Zr2NbAl (Cmcm)
functional: DFT (r2SCAN)
real part of the dielectric function at 633 nm: 2.7
imaginary part of the dielectric function at 633 nm: 23

ScInAl (P-6m2, hexagonal)
functional: DFT (r2SCAN)
plasma frequency: 4.34 eV
v_F,rms: 6.22 ×10⁵ m/s
bulk resistivity × electron mean free path: 17.5 ×10⁻¹⁶ Ω m²
minimum plasma energy ħω_p: 3.56 eV
maximum plasma frequency: 5.57 eV
product of resistivity and electron mean free path along the most favourable axis: 11.4 ×10⁻¹⁶ Ω m²

CrCoPt6 (P4/mmm, tetragonal)
functional: DFT (r2SCAN)
magnitude of m_s(Cr) with SOC: 3.25 μ_B
magnitude of m_s(Co) with SOC: 2.31 μ_B

CaSc3Al8 (P3m1, trigonal)
functional: DFT (r2SCAN)
average Bader volume of Ca: 13.5 Å3
average Bader volume of Sc: 13.2 Å3
average Bader volume of Al: 21.4 Å3